{"compound": "amorphous ternary oxide containing indium and zinc in a mole ratio of 1 to 1", "system": "Zn atom (neighbours O at 1.99, 2.00 and 2.06 Å; H at 1.66 Å; nearest metal Zn at 2.91 Å; 1.66 Å from the defect) at an O vacancy with one H 2.2 Å away (charge -1; as H on metal; the missing O was bonded to 2 In and 1 Zn; the metals nearest to the vacant site are Zn at 1.7 Å, In at 1.7 Å, In at 1.9 Å, Zn at 3.1 Å and Zn at 3.5 Å)", "method": "r²SCAN ΔSCF", "remark": "not checked against measurements; a learned potential made the glass; it may ionize in a larger cell; metals trap two of the electrons, and in HSE06 such forms are almost never as stable as charge +1; without the cell's charged background, about 0.2 eV higher per unit of positive charge", "Zn 2p BE shift vs. mean Zn BE of the defect-free film [eV]": -0.40}